Simulation summary

Crystal & Symmetry & Case & Functional & Remark & Result \\
\hline
wurtzite AlN(0001) film sandwiched between two Ir(111) electrodes under short-circuit boundary conditions & - & 8-cation-layer film, fcc Ir electrodes strained to the film's lattice, monodomain, sharp interfaces & TASK on r2SCAN+rVV10 geometries & the same calculation in HSE06 missed its lab check & n-type Schottky barrier with polarisation pointing away from the interface 4.12 eV; electron barrier Φ$_e$ at the interface with positive bound polarization charge 4.33 eV; p-type Schottky barrier with polarisation pointing away from the interface 1.89 eV; depth of the valence-band maximum below the electrode Fermi level (P toward the interface) 1.68 eV \\
an isolated pair of neutral Ni and Ga atoms & - & lowest electronic state found, relative to the separate atoms & scalar-relativistic ωB97M-V & not checked against measurements & potential energy of interaction with the atoms 1.2 Å apart 34.80 eV; potential energy of interaction with the atoms 1.3 Å apart 20.83 eV; potential energy of interaction with the atoms 1.4 Å apart 12.24 eV; potential energy of interaction with the atoms 1.5 Å apart 6.892 eV; potential energy of interaction with the atoms 1.6 Å apart 3.554 eV; potential energy of interaction with the atoms 1.8 Å apart 0.263 eV \\
cyclo-CH(CH$_2$CH$_3$)CH$_2$CH$_2$CH$_2$CH$_2$CH$_2$ adsorbed on Ru(0001) & - & - & r2SCAN+rVV10//rev-vdW-DF2 & the same calculation in rev-vdW-DF2 missed its lab check on binding energies & adsorption Gibbs free energy ΔG$_{ads}$(T, p) at T = 200 °C and p = 10 Pa, harmonic approximation 0.03 eV; adsorption Gibbs free energy ΔG$_{ads}$(T, p) at T = 300 °C and p = 10 Pa, harmonic approximation 0.29 eV; adsorption Gibbs free energy ΔG$_{ads}$(T, p) at T = 400 °C and p = 10 Pa, harmonic approximation 0.54 eV \\
electron-induced ion-pair dissociation of gaseous TiCl$_4$(PH$_3$) into PH$_3$⁺ and TiCl$_4$⁻ & - & - & r2SCAN-D4//ωB97X-D3(BJ) & not checked against measurements & E$_{th}$ (thermochemical, 0 K) 7.39 eV \\
OH-terminated amorphous SiO$_2$ (4.1 OH nm⁻²) & - & reaction [C6H4N3]* + Ru(EtCp)2 → EtCp* + [C6H4N3]Ru(EtCp) (Ru(EtCp)2 = bis(ethylcyclopentadienyl)ruthenium) at a full inhibitor layer of benzotriazole (bound by benzotriazole + OH* → C6H4N3* + H2O; 2.1 per nm²), less one molecule per cell,, surface cell area 1.45 nm² & r2SCAN+rVV10 & not checked against measurements; one patch of a glass that a learned potential made; the reference layer relaxed to a lower form; the slab has a lower form & energy of the adsorbed products relative to the separated reactants 1.74 eV \\
amorphous In-Ga-Zn oxide (In:Ga:Zn = 1:3:2) & - & Ga atom (with a share of the trapped electrons; neighbours O at 1.90, 1.91 and 1.96 Å; nearest metal Zn at 2.43 Å; 1.75 Å from the defect) at an O vacancy holding one H (charge -1; as H on metal; the missing O was bonded to 2 Ga and 1 Zn; nearest metals Zn at 1.2 Å, Ga at 1.8 Å, Ga at 2.2 Å, Zn at 3.1 Å and Zn at 3.6 Å) & r²SCAN & not checked against measurements; a learned potential made the glass; metals trap two of the electrons, and in HSE06 such forms are almost never as stable as charge +1; includes a lasting rearrangement of the glass; without the cell's charged background, about 0.2 eV higher per unit of positive charge; with the core hole its sign may differ & Ga 1s binding energy shift in the initial-state approximation, relative to the Ga mean in the pristine film -0.05 eV; Ga 1s BE shift (initial state only, same atom, defective minus pristine) -0.07 eV \\
Ni2Al3 & P-3m1 & (10-12) surface, outer planes as cut: Al/AlNi/AlNi/Al at depths of 0.0/0.7/1.3/2.0 Å, axes: 4.0 × 4.0 × 4.9 Å & optB88-vdW//rev-vdW-DF2 & not checked against measurements & E$_{vac}$ − E$_F$ 4.42 eV \\
initially adsorbate-free monoclinic HfO$_2$(001) (restructured, HF uptake of 17.1 molecules nm⁻²) & - & 1.05 nm² supercell & r2SCAN+rVV10 & a rebuilt layer, which a real surface needn't reach & highest occupied energy level in the top half of the slab with respect to vacuum -7.13 eV; conduction band minimum of the slab's upper half relative to vacuum -2.08 eV \\
Mo(110) surface with a 1/2 ML (2×1) oxygen overlayer in threefold sites & - & C atom (bonded to O and Co, and to 3 Mo of the surface; one of 2 alike) of intact adsorbed CoCp(CO)2, adsorption density 0.89 nm⁻² & r2SCAN ΔSCF on r2SCAN+rVV10 geometries & not checked against measurements & shift in carbon 1s binding energy from that of carbon bonded to oxygen and cobalt in dicarbonyl(cyclopentadienyl)cobalt vapour, once the work function of the surface without the adsorbate is added -2.91 eV; initial-state part of the C 1s shift (relative to C bonded to O and Co in gaseous CoCp(CO)2, after adding the adsorbate-free surface's work function) 0.73 eV; final-state (screening) part of the C 1s shift (relative to C bonded to O and Co in gaseous CoCp(CO)2, after adding the adsorbate-free surface's work function) -3.64 eV \\
HfO$_2$ (orthorhombic, (100) orientation) on SiO$_2$ (amorphous) & - & added O atom (bonded to 2 Si at 1.60 Å with an angle of 136°; 6.1 Å into the amorphous SiO2 from the interface) at interstitial O (charge 0; 6.2 Å into the amorphous SiO2 from the interface) in a stack & HSE06 ΔSCF & atoms' shifts narrowly missed their lab check; one small model of the interface; includes this model's interface dipole & core-level O 1s binding-energy shift (relative to the mean line inside the orthorhombic HfO2 without the defect) 2.01 eV \\
the reaction CF3CO* → CF3* + CO* on Rh(111) precovered with 4.0 N per nm² & - & 1.01 nm² cell & optB88-vdW//rev-vdW-DF2 & the same calculation in rev-vdW-DF2 missed its lab check on clean surfaces' barriers & activation energy from the adsorbed reactant 1.52 eV; activation energy of the reverse reaction from the separately adsorbed products 2.36 eV; transition-state energy relative to that on the clean surface, both referenced to the gas phase 0.35 eV \\
AlN (10-10) surface, NH$_2$:Al = 1:1 and H:N = 1:1 in the top layer, NH$_2$ on Al and H on N & - & reaction N-AlMe2* + NH3 → N-AlMe(NH2)* + CH4 (co-reactant's ligand exchange; following N-H* + AlMe3 → N-AlMe2* + CH4; the grafted Al is bonded to one N and one NH2 of the surface), 0.93 nm² supercell & ωB97M-V//r2SCAN+rVV10 & not checked against measurements & reactant adsorption energy (negative if bound) -0.38 eV; reaction energy ΔE, separated reactants → separated products -0.43 eV; energy change from the separated reactants to the separated products, at the energetically preferred site found -1.10 eV; product-complex energy relative to the separated reactants (products adsorbed, not yet desorbed) -0.65 eV; desorption energy of the gaseous product 0.23 eV \\
an adlayer of atomic B on Co(0001) & - & 0.85 nm² cell & optB88-vdW//rev-vdW-DF2 & not checked against measurements; lies above a mixture of thinner and denser layers in rev-vdW-DF2 & mean formation energy per adsorbate at 4.7 per nm², against BH$_3$(g) and H$_2$(g) -0.77 eV; mean formation energy per adsorbate at 7.1 per nm², against BH$_3$(g) and H$_2$(g) -0.91 eV \\
Hf$_{0.5}$Zr$_{0.5}$O$_2$ (polar orthorhombic, Pca2_1) with Sc on 6.25% of cation sites and O-site vacancies of which 1.56% of O sites are compensating and 3.12% uncompensated & - & zero stress, single Hf$_{15}$Zr$_{15}$Sc$_2$O$_{61}$ SQS, homogeneous polarization switching via the tetragonal phase & r²SCAN & the same calculation in r2SCAN+rVV10 missed its lab check; real films switch at far lower fields & intrinsic coercive field from the maximum slope of the switching path, forward 11.6 MV/cm; intrinsic coercive field from max. dE/dP along the path, backward switching 10.3 MV/cm \\
elementary step SiCl$_3$F* → SiCl$_3$* + F* over the silicon-terminated (021) facet of C49-phase TiSi$_2$ (axis convention a < c < b) & - & - & harmonic transition-state theory on r2SCAN+rVV10//rev-vdW-DF2 & the same calculation in rev-vdW-DF2 missed its lab check on barriers; DFT didn't follow the whole path & 200 °C forward rate constant, log10(k/s⁻¹) 6.1; 300 °C forward rate constant, log10(k/s⁻¹) 7.1; 400 °C forward rate constant, log10(k/s⁻¹) 7.9; log10 of the reverse reaction rate per site in s⁻¹ at unit coverages and 300 °C 1.7; log10 of the reaction probability per gas-surface collision at 300 °C -6.3 \\
wurtzite ZnO & P63mc & Ru on Zn's site, charge +1, spin 5/2, about C3v symmetry, nucleus: O with 4 Zn at 1.95 to 1.97 Å, 4.98 Å from the atom with the most spin, mean of 9 alike & HSE & - & ¹⁷O isotropic hyperfine coupling constant -0.54 MHz; axial component of the ¹⁷O hyperfine tensor, (A∥ − A$_{iso}$)/2 -0.22 MHz; ¹⁷O quadrupole coupling constant -0.21 MHz; EFG asymmetry parameter η 0.13; net spin within the atom's Voronoi cell 0.004 electrons; PAW-sphere p spin population of the atom 0.003 electrons \\